Computed values

mixed H/I-terminated Si(111), made from the one-H-per-top-Si-atom surface by replacing 7.8 H per nm² with I, removal of one surface atom as SiI4(g), lateral cell area of 1.15 nm² by RPBE//r²SCAN+rVV10 (remark: not checked against measurements; an upper bound) => removal energy (at the easiest site found, with any ligands taken from the surface) 2.55 eV
Si0.5Ge0.5(100), with OH on each dimer's Si and H on its Ge, on alternate sides of the row, after replacing 3.3 OH per nm² by F, removal of one surface atom as SiF(g), lateral cell area of 1.23 nm² by RPBE//r²SCAN+rVV10 (remark: not checked against measurements; an upper bound; one random arrangement of the alloy) => removal energy (at the easiest site found, with any ligands taken from the surface) 4.54 eV
Cu(100) slab, initially bare, with O surface coverage of 3.9 atoms per square nanometre, removal of one surface atom as Cu(g), lateral cell area of 1.01 nm² by RPBE//r²SCAN+rVV10 (remark: not checked against measurements; an upper bound) => removal energy (at the easiest site found, with any ligands taken from the surface) 3.43 eV
initially bare Al(110), after adsorbing 2.2 I per nm², removal of one surface atom as Al(g), 0.90 nm² cell by r²SCAN+rVV10 (remark: not checked against measurements; an upper bound) => removal energy (at the easiest site found, with any ligands taken from the surface) 3.95 eV